Computed values

- potassium calcium bromide (KCaBr₃) [Pnma, #62], v(Ca)⁰ center: r²SCAN+rVV10 change of the net moment by a vacancy 0.00 μB
- LaPdIn₂ [Cmcm, #63], v(La)⁰ center: r2SCAN meta-GGA change of the net moment by a vacancy 0.00 μB
- silver aluminium telluride (AgAlTe₂) [I4̄2d, #122], v(Al)⁰ center: r²SCAN+rVV10 change of the net moment by a vacancy 1.77 μB
- Li₂PtAl [F4̄3m, #216], v(Pt)⁰ center: r2SCAN meta-GGA change of the net moment by a vacancy 0.00 μB
- RbNd₂CuS₄ [Cmcm, #63], v(S)⁰ center: r²SCAN+rVV10 (remark: 4f moments left out) change of the net moment by a vacancy 0.00 μB
- Na₃GeTe₃ [P2₁/c, #14], v(Te)⁰ center: r²SCAN+rVV10 change of the net moment by a vacancy 0.00 μB
- K₂SnSe₃ [P2₁/c, #14], v(Se)⁰ center: r2SCAN meta-GGA change of the net moment by a vacancy 0.00 μB
- FeNiSi [Pnma, #62], v(Ni)⁰ center: r2SCAN meta-GGA change of the net moment by a vacancy 0.76 μB
- Cd2TeO5 [C2/c], neutral O vacancy: r2SCAN meta-GGA change of the net moment by a vacancy 0.00 μB
- Th2S3-type Ti2O3 [Pnma], neutral Ti vacancy: r²SCAN+rVV10 (remark: unsure) change of the net moment by a vacancy 0.00 μB
- Cs₂Pt₃Se₄ [Fmmm, #69], v(Se)⁰ center: r²SCAN+rVV10 change of the net moment by a vacancy 0.00 μB
- LiIrIn2 [Fm-3m], neutral Li vacancy: r2SCAN meta-GGA change of the net moment by a vacancy 0.00 μB
- beta-BFO, v(Fe)⁰ center: r²SCAN+U change of the net moment by a vacancy 2.35 μB
- orthorhombic FeGaO3 [Pna21], neutral Fe vacancy: r²SCAN+U change of the net moment by a vacancy 4 μB
- Y₃GaO₆ [Cmc2₁, #36], v(O)⁰ center: r2SCAN meta-GGA change of the net moment by a vacancy 0.00 μB
- LiCaSnN [I4mm, #107], v(N)⁰ center: r²SCAN+rVV10 change of the net moment by a vacancy 0.00 μB
- BaMnGaF₇ [C2/c, #15], v(Ga)⁰ center: r2SCAN meta-GGA change of the net moment by a vacancy 2.71 μB
- KMg₂Au₃ [Cmcm, #63], v(Mg)⁰ center: r2SCAN meta-GGA change of the net moment by a vacancy 0.00 μB
- Cs₃Bi₇Se₁₂ [Cm, #8], v(Se)⁰ center: r²SCAN+rVV10 change of the net moment by a vacancy 0.00 μB
- kesterite-type Ag₂ZnGeS₄, v(Zn)⁰ center: r2SCAN meta-GGA change of the net moment by a vacancy 0.84 μB
- La₂WN₃ [Immm, #71], v(N)⁰ center: r2SCAN meta-GGA change of the net moment by a vacancy 1 μB
- calcium orthogermanate (Ca₂GeO₄) [I4₁/acd, #142], v(O)⁰ center: r2SCAN meta-GGA change of the net moment by a vacancy 0.00 μB
- FeCo₆ [C2/m, #12], v(Co)⁰ center: r2SCAN meta-GGA change of the net moment by a vacancy -1.83 μB
- HoPt₂Si [Pnma, #62], v(Ho)⁰ center: r2SCAN meta-GGA (remark: 4f moments left out) change of the net moment by a vacancy 0.00 μB